Calculated properties

- amorphous form of InGaZnO<sub>4</sub>, Ga atom (bonded to 5 O at 1.89 to 2.13 Å), defect-free, melt-quenched sample 5: r2SCAN with semicore states (remark: such values missed their lab check; a learned potential made the glass) ⁷¹Ga quadrupole coupling C_Q (eQV_zz/h) -21.6 MHz
- amorphous In-Ga-Zn-O (In:Ga:Zn = 4:2:3), Ga atom (bonded to 4 O at 1.83 to 1.89 Å), defect-free, melt-quenched sample 5: HSE06 on r2SCAN geometries (remark: such values missed their lab check; a learned potential made the glass) ⁷¹Ga quadrupole coupling C_Q (eQV_zz/h) -14.0 MHz
- amorphous form of Ga<sub>2</sub>O<sub>3</sub>, Ga atom (bonded to 5 O; 3.48 Å from the defect) at an O vacancy holding two H (charge +2; as one H on metal and a hydroxyl; the missing O was bonded to 3 Ga; nearest metals Ga at 1.8 Å, Ga at 1.9 Å, Ga at 2.4 Å, Ga at 3.1 Å and Ga at 3.5 Å): HSE06 on r2SCAN geometries (remark: such values missed their lab check; a learned potential made the glass) ⁷¹Ga quadrupole coupling C_Q (eQV_zz/h) -17.2 MHz
- amorphous In-Ga oxide (In:Ga = 1:1), Ga atom (bonded to 5 O at 1.85 to 2.01 Å), defect-free, quenched sample 2: r2SCAN with semicore states (remark: such values missed their lab check; a learned potential made the glass) ⁷¹Ga quadrupole coupling C_Q (eQV_zz/h) -17.4 MHz
- amorphous In-Ga-Zn oxide (In:Ga:Zn = 1:2:1), Ga atom (bonded to 4 O at 1.79 to 1.90 Å), defect-free, quenched sample 4: HSE06 on r2SCAN geometries (remark: such values missed their lab check; a learned potential made the glass) ⁷¹Ga quadrupole coupling C_Q (eQV_zz/h) -17.7 MHz
- amorphous In-Ga-Zn-O (In:Ga:Zn = 2:2:1), Ga atom (bonded to 4 O at 1.82 to 1.92 Å), defect-free, melt-quenched sample 5: LAK on r2SCAN geometries (remark: such values missed their lab check; a learned potential made the glass) ⁷¹Ga quadrupole coupling C_Q (eQV_zz/h) -19.4 MHz
- amorphous In-Ga-Zn oxide (In:Ga:Zn = 1:3:2), Ga atom (bonded to 4 O; 3.95 Å from the defect) at interstitial H (charge +1; as a hydroxyl; nearest metals Ga at 2.4 Å, Zn at 2.5 Å, Ga at 2.9 Å, In at 3.0 Å and In at 3.0 Å): r²SCAN (remark: such values missed their lab check; a learned potential made the glass) ⁷¹Ga quadrupole coupling C_Q (eQV_zz/h) 18.0 MHz, η<sub>Q</sub> 0.74
- amorphous indium gallium oxide with an atomic In:Ga ratio of 3:1, Ga atom (bonded to 5 O; 4.00 Å from the defect) at interstitial H (charge +1; as a hydroxyl; nearest metals Ga at 2.4 Å, In at 2.5 Å, Ga at 2.5 Å, In at 2.6 Å and In at 3.3 Å): LAK on r2SCAN geometries (remark: such values missed their lab check; a learned potential made the glass) ⁷¹Ga quadrupole coupling C_Q (eQV_zz/h) -14.7 MHz